Task: estimate the OFR2 result for PtRhSb₂ in P3̄m1.
Answer: crystallographic density Dx 11.43 g/cc and DOS(EF) 0.47 per eV per atom

Q: What does r2SCAN meta-GGA give for a neutral Pt vacancy in Fe2P-type Pt₂Ge (at the Pt-rich extreme)?
A: The E_f is 0.18 eV.

Q: What does r2SCAN meta-GGA give for cubic perovskite SrNbO3 in Pm-3m?
A: The heat of formation is -3.09 eV/atom.

Q: What does r2SCAN meta-GGA give for V₂Sr₂BaO₈ in R3̄m?
A: The crystallographic density Dx is 4.77 g/cc and the cohesive energy per atom is 6.02 eV/atom.

Task: estimate the r2SCAN meta-GGA result for Ta₇OsGd₈O₃₂ in C2.
Answer: heat of formation -3.35 eV/atom

Q: What does r2SCAN meta-GGA give for AcLaNa₂O₂N₂H₂ in P3̄m1?
A: The crystallographic density Dx is 5.34 g/cc and the cohesive energy per atom is 4.50 eV/atom.

Task: estimate the the study of doping limits (r²SCAN, against HSE06's band edges) result for zinc silicon diphosphide in Pna2₁.
Answer: p-type doping limit above the VBM -0.15 eV, n-type Fermi-level pinning position below the conduction band edge 0.26 eV and higher of the two doping limits, each measured into the gap from its band edge 0.26 eV

Q: What does r2SCAN meta-GGA give for Sn₃TiGe₄O₁₂ in R3̄?
A: The theoretical energy band gap is 1.15 eV.

Q: What does r2SCAN meta-GGA give for PaInO₄ in I4₁/a?
A: The theoretical energy band gap is 3.43 eV.

Task: estimate the r2SCAN meta-GGA result for Yb2MgMnCo4Ni in Imma.
Answer: bulk modulus B 103 GPa

Task: estimate the r²SCAN+rVV10 result for thulium(III) formate in R3m.
Answer: heat of formation -1.58 eV/atom

Q: What does HSE06+D3 give for Sn₂AlLiS₄ in P2₁?
A: The cell volume per atom is 21.8 Å^3/atom.

Q: What does r²SCAN+rVV10 give for AgCuCdSnSe4 in I-4?
A: The cell volume per atom is 25.8 Å^3/atom.

Q: What does HSE06 hybrid DFT give for Zn(OH)Cl in P63mc?
A: The theoretical energy band gap is 4.46 eV.

Q: What does r2SCAN meta-GGA give for the Hf₄AsTe₇(0001) surface in P3m1?
A: The surface formation energy is 0.06 J/m².

Q: What does r²SCAN+U give for FeMgO₂ in Amm2?
A: The cell volume per atom is 11.5 Å^3/atom.

Q: What does OFR2 give for VMo2Si6 in Immm?
A: The crystallographic density Dx is 5.81 g/cc and the DOS(EF) is 0.32 per eV per atom.

Task: estimate the r2SCAN meta-GGA result for the (041) surface of Fe5AlB4 in Pmmm.
Answer: electron work function 4.69 eV

Task: estimate the r2SCAN meta-GGA result for Zr₁₀RbO₄N₈ in P2/m.
Answer: magnetic moment 0.00 Bohr magnetons per atom

Task: estimate the r2SCAN meta-GGA result for iron trialuminide in P4₂/mnm.
Answer: magnetic moment 0.00 Bohr magnetons per atom

Q: What does r2SCAN meta-GGA give for the Sn₇CrSr₈O₂₄(101) surface in P1̄ (remark: may be polar)?
A: The surface formation energy is 1.39 J/m².

Q: What does r2SCAN meta-GGA give for Cd₂Os₂Ti₃ in I4/mmm (remark: the magnetic order is undecided)?
A: The maximum local moment m_max is 0.33 μB, the magnetisation μ0M is 0.00 T, the spin polarization ratio at the Fermi energy (absolute value) is 0.00 % and the ferromagnetic stabilization energy relative to the lowest competing magnetic order is -2 meV per magnetic atom.

Task: estimate the r²SCAN+rVV10 result for Al₁₁Rb₃O₁₈ in P2₁/m.
Answer: heat of formation -3.12 eV/atom

Task: estimate the r²SCAN+rVV10 result for Al8O7Cl8 in P-1.
Answer: crystallographic density Dx 2.89 g/cc, decomposition energy ΔEd (compound minus competing phases) 66 meV/atom and cohesive energy per atom 5.13 eV/atom